Simulation summary

## tetragonal Co4Ni4N [I4/mmm], uniaxial ε_[001] = +3.6%, ε⊥ = 0
PBEsol results
mean NN distance: 2.003 Å
shortest Ni nearest-neighbour distance: 1.910 Å
longest Ni–X distance (X = first-shell neighbor): 2.567 Å